## tetragonal hafnium monosulfide (HfS) (No. 109), (110) surface plane, 8.3 Å thick film
r2SCAN results
electron affinity χ: 2.76 eV